Calculated properties

| Compound | Space group | Functional | Calculated density [g/cm3] |
|---|---|---|---|
| Zr5Ti7O24 | P2 | r²SCAN | 4.95 |
| Ba₂LaAg₅O₆ (barium lanthanum silver oxide) | C2/m, #12 | r²SCAN | 7.30 |